[optB88-vdW] (010)-oriented Pb4 S1 Se4 Sn1 surface [C2/m], t_film = 4.3 Å (remark: doubtful: it includes the strain energy of another functional's geometry): surface energy γ = 0.38 J m⁻²
[PBEsol+SOC] Ce1 Pd2 Si2 [I4/mmm]: net magnetic moment μ = 0.04 μ_B/atom
[hybrid DFT (HSE06)] (010)-oriented Ag5 Cu4 surface [Fmm2], t_film = 5.9 Å: calculated energy gap = 0.00 eV
[DFT (PBEsol)] AuNbS3 [Cmcm], neutral S interstitial, 30-atom cell, from the pure elements: formation enthalpy = 1.87 eV
[r2SCAN+SOC] L12 TaRh3 [Pm-3m]: density of states N(E) averaged over approximately EF ± 0.4 eV = 0.552 states/eV per atom
[r2SCAN+SOC] (10-10)-oriented Ca2 In1 Pd4 Sn1 surface [P-3m1], t_film = 7.9 Å: workfunction = 3.44 eV
[DFT (PBEsol)] C1 Mo2 Si2 Sr1 [P4/mmm], O-on-C substitution, 1 out of 4: density of states N(E) averaged over approximately EF ± 0.4 eV = 0.522 states/eV per atom
[DFT (r2SCAN)] Hf1 Pt1 Se8 Zr2 [P2/m], Te-on-Se substitution (next to 2 Pt and 1 Zr), 1 out of 16 (remark: doubtful: it includes the strain energy of another functional's geometry): ΔE_sub = 0.30 eV
[DFT (PBEsol)] InCrO3 [Pnma], (001) surface, 7.7 Å film (remark: not the ground state): surface energy γ = 1.53 J m⁻²
[DFT (r2SCAN)] Ga2 S1 Te1, isolated sheet: ionization potential = 5.78 eV
[PET-OMAD-S (machine-learned potential)] As4 Mg1 Ru6 [P-6m2], neutral vacant Ru site (11-fold site), 33-atom cell, chemical potentials of the pure elements: formation enthalpy = 0.72 eV
[DFT (PBEsol)] C2 Nb1 Ta1 [R3m], P-on-C substitution (site 3 of 8), dopant: P, 4.17%: density of states N(E) averaged over approximately EF ± 0.4 eV = 0.344 states/eV per atom
[DFT (r2SCAN)] (10-11)-oriented Co4 Cu1 surface [R-3m], t_film = 6.4 Å: surface energy γ = 2.46 J m⁻²
[r2SCAN+rVV10] (10-10)-oriented S3 Sc2 surface [R-3c], t_film = 3.7 Å: surface energy γ = 0.63 J m⁻²
[TM] alpha-cristobalite GeO2 [P41212], (100) surface, 7.5 Å film (remark: doubtful: it includes the strain energy of another functional's geometry): surface energy γ = 0.27 J m⁻²
[DFT (LDA)] Al2 Ir1 V1 [Fm-3m], Pt-on-Ir substitution, 1 out of 8: density of states N(E) averaged over approximately EF ± 0.4 eV = 0.617 states/eV per atom, electron spin polarization in an energy window around EF = 62.77 %, net spin magnetic moment per cell = 20.64 μ_B, largest on-site spin moment = 2.090 μ_B
[r2SCAN+SOC] (001)-oriented Al1 Au3 Ga2 surface [Pmmn], t_film = 15.7 Å: density of states N(E) averaged over approximately EF ± 0.2 eV = 0.279 states/eV per atom
[DFT (LDA)] Al1 Ni1 Sc1 [P31m], neutral vacant Ni site (6-fold site), 27-atom supercell: density of states N(E) averaged over approximately EF ± 0.4 eV = 0.661 states/eV per atom
[HSEsol] (100)-oriented Co2 Fe2 Ni1 surface [I4mm], t_film = 4.9 Å: calculated energy gap = 0.00 eV
[r2SCAN+rVV10] Mo7 Nb2 Ta1 W1 [Cm]: density of states N(E) averaged over approximately EF ± 0.4 eV = 0.490 states/eV per atom
[SOGGA] K1 Na1 O6 Ru2 [C2/c] (remark: not the ground state; doubtful): calculated largest energy gap near the Fermi level = 0.383 eV
[DFT (r2SCAN)] As1 Au1 C2 Ti4 [P-6m2], neutral As on the Au site, 32-atom supercell: density of states N(E) averaged over approximately EF ± 0.4 eV = 0.601 states/eV per atom
[HISS+SOC] (100)-oriented Co2 Ge2 Zr1 surface [I4/mmm], t_film = 7.5 Å (remark: doubtful: it includes the strain energy of another functional's geometry): surface energy γ = 2.40 J m⁻²
[DFT (r2SCAN)] Cr1 Hf6 Sn2 [P-62m]: volume per atom = 20.8 Å³/atom